## amorphous SiO2 with 4.1 OH per nm², carrying the product of Mo(CO)6 → Mo(CO)5* + CO, H2 adsorbed, 1.45 nm² cell
transition-state theory on ωB97M-V//r²SCAN+rVV10 results
remark: not checked against measurements; one patch of a glass that a learned potential made; the slab has a lower form
log10 of the rate constant of molecular desorption in s⁻¹ (150 °C): 11.7
log10 of the rate constant of molecular desorption in s⁻¹ (250 °C): 11.7
log10 of the rate constant of molecular desorption in s⁻¹ (350 °C): 11.6
log10 of the rate constant of molecular desorption in s⁻¹ (450 °C): 11.5

## amorphous HfO2 with 6.7 OH per nm², (cyclopentadienyl)tris(dimethylamido)hafnium adsorbed on a full inhibitor layer of acetylacetone (enol) (bound by Hacac + OH* → C5H7O2* + H2O; 3.3 per nm²), less one molecule per cell,, 1.19 nm² cell
transition-state theory on HSE06-D3(BJ)//r²SCAN+rVV10 results
remark: not checked against measurements; one patch of a glass that a learned potential made; with estimated vibrations
log10 of the rate constant of molecular desorption in s⁻¹ (150 °C): 10.9
log10 of the rate constant of molecular desorption in s⁻¹ (250 °C): 12.5

## bare TiN(100), tricarbonyl(cycloheptatriene)molybdenum adsorbed on a full inhibitor layer of butylphosphonic acid (bound by BuPO3H2 → PC4H10O3* + ½ H2; 5.6 per nm²), less one molecule per cell,, 1.78 nm² cell
transition-state theory on optB88-vdW//r²SCAN+rVV10 results
remark: not checked against measurements; its electronic state is in doubt; with estimated vibrations
log10 of the rate constant of molecular desorption in s⁻¹ (150 °C): 10.5
log10 of the rate constant of molecular desorption in s⁻¹ (250 °C): 12.0
log10 of the rate constant of molecular desorption in s⁻¹ (350 °C): 12.9

## amorphous TiO2 with 4.1 OH per nm², carrying the product of O-H* + MoF6 → O-MoF5* + HF (with that O pulled off the surface in the product's settled form), H2 adsorbed, 1.46 nm² cell
transition-state theory on ωB97M-V//r²SCAN+rVV10 results
remark: not checked against measurements; one patch of a glass that a learned potential made; the precursor's own reaction is doubtful; the reference surface relaxed to a lower form
log10 of the rate constant of molecular desorption in s⁻¹ (150 °C): 12.2
log10 of the rate constant of molecular desorption in s⁻¹ (250 °C): 12.1
log10 of the rate constant of molecular desorption in s⁻¹ (350 °C): 12.0
log10 of the rate constant of molecular desorption in s⁻¹ (450 °C): 11.9

## a-Si<sub>3</sub>N<sub>4</sub> slab terminated by NH<sub>2</sub> (4.3 nm⁻²) and NH (4.3 nm⁻²), tricarbonyl(trimethylenemethane)ruthenium adsorbed on a full inhibitor layer of butyltrihydroxysilane (bound by Si(nBu)(OH)3 + NH2* → SiC4H11O3* + NH3; 3.4 per nm²), A = 1.16 nm² per cell
transition-state theory on HSE06-D3(BJ)//r²SCAN+rVV10 results
remark: not checked against measurements; one patch of a glass that a learned potential made; the slab has a lower form; with estimated vibrations
log10 of the rate constant of molecular desorption in s⁻¹ (150 °C): 12.5

## bare Cu(111), bis(ethylcyclopentadienyl)ruthenium adsorbed on a full inhibitor layer of acetic acid (bound by AcOH → C2H3O2* + ½ H2; 6.7 per nm²), less one molecule per cell,, 1.48 nm² cell
transition-state theory on rev-vdW-DF2//r²SCAN+rVV10 results
remark: not checked against measurements; with estimated vibrations
log10 of the rate constant of molecular desorption in s⁻¹ (150 °C): 12.5

## a-WO<sub>3</sub> with 4.1 OH/nm² (W native oxide model), Mo(CO)6 adsorbed, A = 1.46 nm² per cell
transition-state theory on rev-vdW-DF2//r²SCAN+rVV10 results
remark: not checked against measurements; one patch of a glass that a learned potential made
log10 of the rate constant of molecular desorption in s⁻¹ (150 °C): 12.5

## bare (110) face of tungsten, HfI4 adsorbed on a full inhibitor layer of bis(dimethylamino)dimethylsilane (bound by SiMe2(NMe2)2 → SiC4H12N* + C2H6N*; 1.3 per nm²), A = 1.48 nm² per cell
transition-state theory on optB88-vdW//r²SCAN+rVV10 results
remark: not checked against measurements; it binds more strongly between the inhibitors; with estimated vibrations
log10 of the rate constant of molecular desorption in s⁻¹ (150 °C): 10.9
log10 of the rate constant of molecular desorption in s⁻¹ (250 °C): 12.2

## amorphous Al2O3 with 7.2 OH per nm², Mo(CO)6 adsorbed on a full inhibitor layer of aniline (bound by aniline + OH* → C6H6N* + H2O; 4.5 per nm²), 1.11 nm² cell
transition-state theory on optB88-vdW//r²SCAN+rVV10 results
remark: not checked against measurements; one patch of a glass that a learned potential made; the slab has a lower form; with estimated vibrations
log10 of the rate constant of molecular desorption in s⁻¹ (150 °C): 12.2
log10 of the rate constant of molecular desorption in s⁻¹ (250 °C): 13.0

## hydroxylated ZrO<sub>2</sub>(-111) in the monoclinic phase, with 4.5 bridging OH/nm², H2 adsorbed on a full inhibitor layer of (dimethylamino)trimethylsilane (bound by SiMe3(NMe2) + H* → SiC3H9* + C2H7N; 3.0 per nm²), A = 1.33 nm² per cell
transition-state theory on rev-vdW-DF2//r²SCAN+rVV10 results
remark: r2SCAN+rVV10 missed its lab check on layers' densities and losses
log10 of the rate constant of molecular desorption in s⁻¹ (150 °C): 11.4
log10 of the rate constant of molecular desorption in s⁻¹ (250 °C): 11.3
log10 of the rate constant of molecular desorption in s⁻¹ (350 °C): 11.2
log10 of the rate constant of molecular desorption in s⁻¹ (450 °C): 11.1

## bare NiAl(110), HfCl4 adsorbed on a full inhibitor layer of aniline (bound by aniline → C6H6N* + ½ H2; 4.3 per nm²), 0.92 nm² cell
transition-state theory on r²SCAN+rVV10 results
remark: not checked against measurements; with estimated vibrations
log10 of the rate constant of molecular desorption in s⁻¹ (150 °C): 12.7

## Si0.5Ge0.5(100)-(2×1), with one H on each dimer atom, AsH3 adsorbed, 1.22 nm² cell
transition-state theory on ωB97M-V//r²SCAN+rVV10 results
remark: not checked against measurements; one random arrangement of the alloy
log10 of the rate constant of molecular desorption in s⁻¹ (150 °C): 12.1
log10 of the rate constant of molecular desorption in s⁻¹ (250 °C): 12.5
log10 of the rate constant of molecular desorption in s⁻¹ (350 °C): 12.8
log10 of the rate constant of molecular desorption in s⁻¹ (450 °C): 13.0

## bare (110) face of molybdenum, H2 adsorbed on a full inhibitor layer of aniline (bound by aniline → C6H6N* + ½ H2; 2.6 per nm²), A = 1.54 nm² per cell
transition-state theory on optB88-vdW//r²SCAN+rVV10 results
remark: r2SCAN+rVV10 missed its lab check on layers' densities and losses
log10 of the rate constant of molecular desorption in s⁻¹ (150 °C): 12.4
log10 of the rate constant of molecular desorption in s⁻¹ (250 °C): 12.4
log10 of the rate constant of molecular desorption in s⁻¹ (350 °C): 12.3
log10 of the rate constant of molecular desorption in s⁻¹ (450 °C): 12.3

## Si(100) (2×1) reconstructed surface with every dimer atom capped by one Cl, aniline adsorbed, A = 1.18 nm² per cell
transition-state theory on optB88-vdW//r²SCAN+rVV10 results
remark: not checked against measurements
log10 of the rate constant of molecular desorption in s⁻¹ (150 °C): 11.7
log10 of the rate constant of molecular desorption in s⁻¹ (250 °C): 12.6

## bare Ru(0001), tricarbonyl(1,3-cyclohexadiene)ruthenium adsorbed on a full inhibitor layer of butylphosphonic acid (bound by BuPO3H2 → PC4H10O3* + ½ H2; 5.7 per nm²), less one molecule per cell,, 1.57 nm² cell
transition-state theory on r²SCAN+rVV10 results
remark: not checked against measurements; the reference layer relaxed to a lower form; with estimated vibrations
log10 of the rate constant of molecular desorption in s⁻¹ (150 °C): 12.6